First-principles data

Nb14InSn in Cmmm / r²SCAN / Nb 4d contribution to N(EF) in states per eV per Nb atom 1.01 / In 5s contribution to N(EF) in states per eV per In atom 0.040 / In 5p contribution to N(EF) in states per eV per In atom 0.27 / Sn 5s contribution to N(EF) in states per eV per Sn atom 0.037 / Sn 5p contribution to N(EF) in states per eV per Sn atom 0.21
La8Co3Ir2 in No. 12 / r²SCAN / La 5d contribution to N(EF) in states per eV per La atom 0.64 / La 4f contribution to N(EF) in states per eV per La atom 0.066 / Co 3d contribution to N(EF) in states per eV per Co atom 0.27 / Ir 5d contribution to N(EF) in states per eV per Ir atom 0.17